NASICON-type MnO24P6Ti4, (0001)-oriented surface, outermost layer Ti, subsurface 3 O by r2SCAN+U => μ_loc (topmost Mn atoms) 4.10 Bohr magnetons
Co2Ge2Y [I4/mmm], (1 0 1)-oriented surface, outermost layer Y, subsurface Co and, on the other side, outermost layer Co, subsurface Ge by r²SCAN => mean surface energy γ 1.85 J/m^2, mean tensile surface stress averaged over in-plane directions 0.2 N/m
LiZn(CO3)(OH) [Pmn2_1], zinc-on-lithium antisite (Zn_{Li}), at the chemical potential limit most favorable to the defect by r2SCAN with HSE06 band edges => formation energy at the VBM for charge state +1 -2.16 eV, formation energy at the VBM for charge state 0 2.94 eV, formation energy at the VBM for charge state -1 7.32 eV
DyOs2Si2 [I4/mmm], (1 0 3)-oriented surface, outermost layer Os, subsurface Si by r²SCAN => work function φ 4.40 eV
ZnB2O4 [C2/c], (010) surface, ending in 2 O over Zn and 2 B by r²SCAN => displacement of surface oxygen atoms away from the middle of the slab 0.05 angstrom
enstatite (MgO3Si), fluorine atom occupying an oxygen lattice site (F_{O}), crystallographic site 8c, frac. coords. [0.19, 0.57, 0.98] by r2SCAN with HSE06 band edges => (+1/−1) charge transition level above the VBM 5.62 eV, (+1/−1) charge transition level below the CBM 1.14 eV
AlCoS7Y3 [P6_3], (11-20)-oriented surface, outermost layer Y, subsurface YS by r²SCAN => E − E_VBM of occupied surface states 0.15 eV, isotropic surface stress f (tensile positive) 0.4 N/m
ilmenite-type O3SnZn, (10-17)-oriented surface, outermost layer O, subsurface ZnO and SnO by r²SCAN => displacement of surface oxygen atoms away from the middle of the slab -0.09 angstrom